BLYP gives KRbSiF₂Cl₄ in Cm (remark: doubtful: it includes the strain energy of another functional's geometry) an energy of mixing from Rb2SiF2Cl4 and K2SiF2Cl4 in the C2/m structure of 2.265 meV/atom.